Calculated properties

Within DFT-LDA, a sheet of TiBi [P4/nmm] (3 layers) is found to have an E_vac − E_F of 4.57 eV.

The (100) surface of Nb8Au [I4/mmm] (14.5 Å film) was studied in r²SCAN, where its E_vac − E_F equals 3.78 eV.

The (010) surface of BaPtAuBiSb [P21/m] (9.6 Å film) was studied in HSE12s+SOC, where its E_vac − E_F equals 3.81 eV.

MoNi2Zn (110) [P4/mmm] (9.3 Å film) was studied in DFT-LDA, where its E_vac − E_F equals 4.81 eV.

Within HSE, W2Co3Ni3 (10-10) [R32] (5.8 Å film) (remark: doubtful) is found to have an E_vac − E_F of 4.34 eV.

Nb2Ru3Al (110) [P4/mmm] (8.7 Å film) was studied in HSE, where its E_vac − E_F equals 4.50 eV.

Within r²SCAN, the (110) surface of CoB [I41/amd] (5.2 Å film) is found to have an E_vac − E_F of 5.31 eV.

Ca2Mg3Y (110) [P4/mmm] (10.8 Å film) was studied in GGA-PBEsol, where its E_vac − E_F equals 3.31 eV.

MgScZn3 (001) [Cmcm] (8.7 Å film) was studied in GGA-PBEsol, where its E_vac − E_F equals 4.25 eV.

Ti6CuTe2 (10-10) [P-62m] (12.2 Å film) was studied in r²SCAN, where its E_vac − E_F equals 3.71 eV.

Within r²SCAN+SOC, the (101) surface of La4YSn3 [I4/mcm] (11.1 Å film) is found to have an E_vac − E_F of 3.05 eV.

Within optB88-vdW, TaNbN (001) [P21/m] (10.8 Å film) is found to have an E_vac − E_F of 3.34 eV.